Calculated properties

HSE06 on r2SCAN geometries run on am-InGaZnO₄, O atom (bonded to 1 In and 2 Ga; 1.86 Å from the defect) at interstitial H (charge +1; as a hydroxyl; nearest metals Ga at 2.4 Å, Ga at 2.6 Å, In at 2.7 Å, In at 2.8 Å and In at 2.8 Å) (remark: such values missed their lab check; a learned potential made the glass) finished: ¹⁷O C_Q = 5.14 MHz